La-doped cubic SrTiO$_{3}$ (Pm-3m) with 12.5% of the Sr sites substituted (2.1×10²¹ cm⁻³), periodically doped with neutral impurities, r2SCAN cell parameters from before doping, excluding SOC / DFT-r2SCAN (remark: not checked against measurements; forms that distort the whole host were lower) / ε$_{F}$ − ε$_{c}$: 0.219 eV
InGaZnO4 (R3m) with W on 6.25% of the Zn sites (7.7×10²⁰ cm⁻³), crystal with Ga and Zn in separate layers, periodic array of neutral dopants, at the undoped r2SCAN lattice, site symmetry 3m, no spin-orbit coupling / TASK on r2SCAN geometries (remark: not checked against measurements) / Fermi level position above the CBM (pristine host, same electron density, compensating jellium): 1.341 eV
GaN:Zr (P6₃mc) with [Zr] = 6.1×10²⁰ cm⁻³ (1.39% of Ga sites), periodically doped with neutral impurities, r2SCAN cell parameters from before doping, excluding SOC / TASK on r2SCAN geometries (remark: not checked against measurements) / Fermi level position above the CBM (pristine host, same electron density, compensating jellium): 0.947 eV
BP (F-43m) at 6.25% Si occupancy of the B site (2.7×10²¹ Si atoms per cm³), periodically doped with neutral impurities, r2SCAN cell parameters from before doping, excluding SOC / TASK on r2SCAN geometries (remark: not checked against measurements) / Fermi level position above the CBM (pristine host, same electron density, compensating jellium): 0.500 eV
Nb-doped cubic SrTiO$_{3}$ (Pm-3m) with 6.25% of the Ti sites substituted (1.0×10²¹ cm⁻³), periodically doped with neutral impurities, r2SCAN cell parameters from before doping, excluding SOC / TASK on r2SCAN geometries (remark: not checked against measurements; forms that distort the whole host were lower) / Fermi energy referenced to the CBM (RBA, dopant-free host, same electron density): 0.137 eV / rigid-band density of states at the Fermi level of the undoped host at the same electron concentration: 1.5e+22 per eV per cm³
ZnO:I (P6₃mc) with [I] = 5.9×10²⁰ cm⁻³ (1.39% of O sites), periodically doped with neutral impurities, r2SCAN cell parameters from before doping, excluding SOC / TASK on r2SCAN geometries (remark: not checked against measurements) / Fermi energy referenced to the CBM (RBA, dopant-free host, same electron density): 0.789 eV / rigid-band density of states at the Fermi level of the undoped host at the same electron concentration: 1.4e+21 per eV per cm³
hydrogen-doped cubic SrTiO$_{3}$ (space group Pm-3m), 1.23% O-site substitution, 6.2×10²⁰ cm⁻³, periodically doped with neutral impurities, r2SCAN cell parameters from before doping, excluding SOC / DFT-r2SCAN (remark: not checked against measurements) / ε$_{F}$ − ε$_{c}$: 0.108 eV
MgZnO2 (Pmc21) with Ga on 3.12% of the Mg sites (6.6×10²⁰ cm⁻³), ordered alloy, periodic array of neutral dopants, at the undoped r2SCAN lattice, no spin-orbit coupling / DFT-r2SCAN (remark: not checked against measurements) / ε$_{F}$ − ε$_{c}$: 0.741 eV
BAs (F-43m) at 3.12% Ge occupancy of the B site (1.1×10²¹ Ge atoms per cm³), periodically doped with neutral impurities, r2SCAN cell parameters from before doping, excluding SOC / DFT-r2SCAN (remark: not checked against measurements) / ε$_{F}$ − ε$_{c}$: 0.279 eV
ZnO:As (P63mc, [As] = 2.6×10²¹ cm⁻³, 6.25% of Zn sites), supercell with periodic neutral dopants, lattice constants from r2SCAN for the undoped host, m site, no spin-orbit / TASK on r2SCAN geometries (remark: not checked against measurements) / Fermi level position above the CBM (pristine host, same electron density, compensating jellium): 1.741 eV
InN:Se (P6₃mc) with [Se] = 4.5×10²⁰ cm⁻³ (1.39% of N sites), periodically doped with neutral impurities, r2SCAN cell parameters from before doping, excluding SOC / TASK on r2SCAN geometries (remark: not checked against measurements) / Fermi energy referenced to the CBM (RBA, dopant-free host, same electron density): 1.173 eV / rigid-band density of states at the Fermi level of the undoped host at the same electron concentration: 9.7e+20 per eV per cm³
AlAs (F-43m) with S on 3.12% of the As sites (6.8×10²⁰ cm⁻³), periodic array of neutral dopants, at the undoped r2SCAN lattice, no spin-orbit coupling / TASK on r2SCAN geometries (remark: not checked against measurements) / Fermi level position above the CBM (pristine host, same electron density, compensating jellium): 0.357 eV
F-43m InSb host with tin incorporated at 3.12% of the indium lattice positions (4.5×10²⁰ cm⁻³), periodic dopant array, charge state q = 0, cell fixed to the undoped r2SCAN+rVV10 lattice, no SOC / TASK on r2SCAN geometries (remark: not checked against measurements; the sampled k-points may miss some valleys) / Fermi level position above the CBM (pristine host, same electron density, compensating jellium): 0.991 eV
Si-doped cubic BN (F-43m) with 1.56% of the B sites substituted (1.3×10²¹ cm⁻³), periodically doped with neutral impurities, r2SCAN cell parameters from before doping, excluding SOC / TASK on r2SCAN geometries (remark: not checked against measurements) / Fermi energy referenced to the CBM (RBA, dopant-free host, same electron density): 0.508 eV / rigid-band density of states at the Fermi level of the undoped host at the same electron concentration: 4.1e+21 per eV per cm³
BP (F-43m) at 6.25% Se occupancy of the P site (2.7×10²¹ Se atoms per cm³), periodically doped with neutral impurities, r2SCAN cell parameters from before doping, excluding SOC / DFT-r2SCAN (remark: not checked against measurements) / ε$_{F}$ − ε$_{c}$: 0.449 eV
Zn$_{2}$SnO$_{4}$ (P$_{4122}$) with 12.5% Mo substitution for Zn (3.1×10²¹ cm⁻³), neutral impurity under periodic boundary conditions, site surrounded by 6 O, cell held at the undoped r2SCAN lattice, without spin-orbit coupling / DFT-r2SCAN (remark: not checked against measurements) / Fermi level position above the CBM (pristine host, same electron density, compensating jellium): 1.935 eV